Computed values

quartz (SiO2) (space group P3221), Al_{Si}–Cu_{i} complex, q = +1, point group C1 by RPBE at r2SCAN's lattice → average Al–O bond length over 2 bonds to the defect Al 1.695 Å